First-principles data

We ran r2SCAN on the (11-20) surface of MgTiN2 (R-3m) (13.5 Å film) and found that its electron affinity is 3.26 eV. We ran vdW-DF-cx on rhombohedral BiLaO3(10-11) surface (R-3) (10.2 Å slab) and found that its electron affinity is 2.98 eV. We ran PBEsol on the (100) surface of Mg2Cd3Se2Te3 (I-4m2) (4.5 Å film) and found that its electron affinity is 3.81 eV. When monoclinic BiAlCa2O6(010) surface (P21/c) (5.6 Å slab) is calculated with TM, the electron affinity is 3.84 eV.